SOCl$_2$ in P2$_1$/m, monoclinic, under 1 GPa
functional: rVV10
remark: without LO-TO splitting
highest zone-center phonon frequency: 1174 cm-1

Y$_5$RuAl$_4$ in P4/mmm, tetragonal
functional: DFT-PBEsol
remark: without LO-TO splitting
highest zone-center phonon frequency: 243 cm-1